An O atom (bonded to 2 Si at 1.61 to 1.64 Å with an angle of 148°; 2.6 Å from the defect's centre; 0.4 Å into the amorphous SiO2 from the interface) at interstitial H (charge +1; 0.2 Å into the Si from the interface) in a stack of SiO2/Si(001) (model 2) was studied in HSE06 (remark: one small model of the interface; includes a wider rearrangement of the stack; atoms move off their sites), where its ground-state IAO charge of O equals -0.88 e.
An O atom (bonded to 2 Si at 1.62 to 1.64 Å with an angle of 141°; 3.0 Å into the amorphous SiO2 from the Si/SiO2 interface at the channel's lower face) in a stack of La-doped HfO2/SiO2 gate stack on Si(001) was studied in HSE06 (remark: one small model of the interface), where its ground-state IAO charge of O equals -0.92 e.
An O atom (bonded to 2 Ga at 1.93 to 1.99 Å and 2 Zn at 2.11 Å; 3.9 Å from the defect's centre; 3.9 Å into the amorphous InGaZnO4 from the interface) at N on O's site with added H (charge 0; 0.6 Å into the amorphous InGaZnO4 from the interface) in a stack of SiO2 on InGaZnO4 (both amorphous, model 2) was studied in HSE06 (remark: one small model of the interface), where its ground-state IAO charge of O equals -0.96 e.
An O atom (bonded to 4 Al at 1.87 to 1.93 Å; 4.4 Å into the amorphous Al2O3 from the interface) in a stack of Al2O3/In-terminated InP(001) was studied in HSE06 (remark: one small model of the interface), where its ground-state IAO charge of O equals -0.86 e.
Within HSE06, an O atom (bonded to 2 Si at 1.65 to 1.66 Å with an angle of 121°; 2.8 Å from the defect's centre; 1.0 Å into the amorphous SiO2 from the interface at the Si face (0001) of 4H-SiC) at an O dangling bond (backed by one Si) with F in place of the O (charge 0; 3.3 Å into the amorphous SiO2 from the interface at the Si face (0001) of 4H-SiC) in a stack of SiO2/4H-SiC structure with polar interfaces (remark: one small model of the interface) is found to have a ground-state IAO charge of O of -0.89 e.
Within HSE06, an O atom (bonded to 4 Zr at 2.10 to 2.43 Å; 1.1 Å into the amorphous ZrO2 from the interface) in a stack of all-amorphous ZrO2-on-Al2O3 stack (remark: one small model of the interface) is found to have a ground-state IAO charge of O of -0.79 e.
An O atom (bonded to 2 Si at 1.65 to 1.66 Å with an angle of 148°; 0.2 Å into the Si from the interface) in a stack of Al2O3/Si(001) was studied in HSE06 (remark: one small model of the interface), where its ground-state IAO charge of O equals -0.89 e.
An O atom (bonded to 4 La at 2.32 to 2.63 Å; 5.8 Å into the amorphous La2O3 from the interface) in a stack of all-amorphous La2O3-on-HfO2 stack was studied in HSE06 (remark: one small model of the interface), where its ground-state IAO charge of O equals -0.72 e.